Computed values

- polar Pca2₁ phase of ZrO₂ with 6.25 cat.% Y and 6.25 cat.% Ta, (001) film, 0% biaxial strain, one Zr₂₈Y₂Ta₂O₆₄ SQS, lowest-barrier unconstrained switching path found, 32 f.u.: LDA (remark: not checked against measurements; its saddle is one of uniform reversal) energy barrier for polarization reversal 29.5 meV per formula unit
- antimony-doped Hf₀.₅Zr₀.₅O₂ in the polar Pca2_1 phase, Sb on 12.5% of cation sites with compensating V_O on 3.12% of O sites, unstressed, a single quasi-random Hf₁₄Zr₁₄Sb₄O₆₂ supercell, uniform P reversal in which polar and spacer layers trade places: r2SCAN+rVV10 (remark: not checked against measurements) energy barrier for polarization reversal 47.0 meV per formula unit, energy difference between the reversed and initial states at fixed dopant positions 34.8 meV per formula unit, spontaneous polarisation along c, taken as half the switched charge 39.6 μC/cm²
- barium-doped HfO₂ in the polar Pca2_1 phase, Ba on 3.12% of cation sites with compensating V_O on 1.56% of O sites, Hf₃₁BaO₆₃ SQS (one configuration), (111) film strained biaxially by +1%, collective polarization reversal with role reversal of polar and spacer layers: r²SCAN (remark: not checked against measurements) energy barrier for polarization reversal 58.5 meV per formula unit, energy difference between the reversed and initial states at fixed dopant positions 22.2 meV per formula unit, spontaneous polarisation along c, taken as half the switched charge 45.3 μC/cm²
- polar orthorhombic (Pca21) HfO2 with La on 3.12% of the cation sites and Ta on 3.12% of the cation sites, stress-free, one quasi-random Hf30LaTaO64 cell, uniform polarization reversal through the tetragonal structure: r²SCAN (remark: not checked against measurements) energy barrier for polarization reversal 75.1 meV per formula unit, energy difference between the reversed and initial states at fixed dopant positions -3.6 meV per formula unit, spontaneous polarisation along c, taken as half the switched charge 51.0 μC/cm²
- polar Pca2₁ phase of ZrO₂ with 12.5 cat.% La and 12.5 cat.% Ta, stress-free, one Zr₂₄La₄Ta₄O₆₄ SQS, most favourable unconstrained ferroelectric reversal path identified in a cell of 32 f.u.: GGA-PBEsol (remark: not checked against measurements; the polar phase is strongly distorted) energy barrier for polarization reversal 1.5 meV per formula unit
- strontium-doped ZrO₂ in the polar Pca2_1 phase, Sr on 3.12% of cation sites with compensating V_O on 1.56% of O sites, (001) film, +3% biaxial strain, one Zr₃₁SrO₆₃ SQS, lowest-barrier unconstrained switching path found, 32 f.u.: GGA-PBEsol (remark: not checked against measurements; the path passes a structure below both polar states; its saddle is one of uniform reversal) energy barrier for polarization reversal 9.3 meV per formula unit
- Ce-doped polar orthorhombic Hf₀.₅Zr₀.₅O₂ (Pca2₁) with Ce on 9.38% of cation sites, stress-free, one Zr₁₅Hf₁₄Ce₃O₆₄ SQS, most favourable unconstrained ferroelectric reversal path identified in a cell of 32 f.u.: r²SCAN (remark: not checked against measurements; may be too low; the saddle is unconfirmed) energy barrier for polarization reversal 40.5 meV per formula unit
- wurtzite Al0.75Sc0.25N with Mg on 6.25% of the cation sites and compensating vacancies on 2.08% of the N sites, stress-free, one quasi-random Al33Sc12Mg3N47 cell, uniform polarization reversal through the layered hexagonal structure: r2SCAN+rVV10 (remark: not checked against measurements) energy barrier for polarization reversal 90.4 meV per formula unit, energy difference between the reversed and initial states at fixed dopant positions 9.1 meV per formula unit
- HfO₂:Al (Pca2₁, Al on 6.25% of cation sites, 1.56% of O sites vacant for charge balance), dopants filling adjacent (010) cation planes in turn, unstressed, Hf₃₀Al₂O₆₃ simulation cell, polarization switching of 32 f.u. along the lowest unconstrained path identified: r²SCAN (remark: not checked against measurements) energy barrier for polarization reversal 21.9 meV per formula unit
- polar orthorhombic (Pca21) HfO2 with Sc on 12.5% of the cation sites and Nb on 12.5% of the cation sites, stress-free, one quasi-random Hf24Sc4Nb4O64 cell, uniform polarization reversal with oxygen crossing the cation planes, through Pbcm: r²SCAN (remark: not checked against measurements) energy barrier for polarization reversal 159.0 meV per formula unit, energy difference between the reversed and initial states at fixed dopant positions 1.5 meV per formula unit, spontaneous polarisation along c, taken as half the switched charge 69.4 μC/cm²
- Gd-doped wurtzite Al₀.₈₃Sc₀.₁₇N with Gd on 12.5% of cation sites, stress-free, one Al₃₄Sc₈Gd₆N₄₈ SQS, most favourable unconstrained ferroelectric reversal path identified in a cell of 48 f.u.: r2SCAN+rVV10 (remark: not checked against measurements) energy barrier for polarization reversal 43.2 meV per formula unit
- polar orthorhombic (Pca21) ZrO2 with Gd on 6.25% of the cation sites, Ti on 3.12% of the cation sites and compensating vacancies on 1.56% of the O sites, stress-free, one quasi-random Zr29Gd2TiO63 cell, uniform polarization reversal with the polar and spacer layers swapping roles: r²SCAN (remark: not checked against measurements) energy barrier for polarization reversal 20.1 meV per formula unit, energy difference between the reversed and initial states at fixed dopant positions 7.1 meV per formula unit, spontaneous polarisation along c, taken as half the switched charge 44.5 μC/cm²
- Y-doped wurtzite Al₀.₇₅Sc₀.₂₅N with Y on 8.33% of cation sites, (0001)-oriented film at 0% epitaxial strain, biaxial, one Al₃₂Sc₁₂Y₄N₄₈ special quasirandom structure, uniform switching through the hexagonal layered (h-BN-type) phase: HSE06 on r2SCAN+rVV10 geometries (remark: not checked against measurements) energy barrier for polarization reversal 270.7 meV per formula unit
- polar orthorhombic (Pca21) ZrO2 with Ca on 3.12% of the cation sites and compensating vacancies on 1.56% of the O sites, (111) film at 0% biaxial strain, one quasi-random Zr31CaO63 cell, uniform polarization reversal with oxygen crossing the cation planes, through Pbcm: r2SCAN+rVV10 (remark: not checked against measurements) energy barrier for polarization reversal 133.4 meV per formula unit, energy difference between the reversed and initial states at fixed dopant positions -0.1 meV per formula unit, spontaneous polarisation along c, taken as half the switched charge 65.3 μC/cm², OOP spontaneous polarization 38.1 μC/cm²
- La-doped wurtzite AlN with La on 4.17% of cation sites, stress-free, one Al₄₆La₂N₄₈ SQS, most favourable unconstrained ferroelectric reversal path identified in a cell of 48 f.u.: HSE06 on r2SCAN+rVV10 geometries (remark: not checked against measurements) energy barrier for polarization reversal 75.8 meV per formula unit
- wurtzite-type GaN containing Ge at 6.25% of cation sites and charge-balancing cation vacancies at 2.08% of cation sites, stress-free, single Ga₄₄Ge₃N₄₈ special quasirandom structure, collective polarization reversal through the hexagonal-BN-like intermediate: r2SCAN+rVV10 (remark: not checked against measurements) energy barrier for polarization reversal 451.7 meV per formula unit, energy difference between the reversed and initial states at fixed dopant positions -0.1 meV per formula unit, spontaneous polarisation along c, taken as half the switched charge 134.8 μC/cm²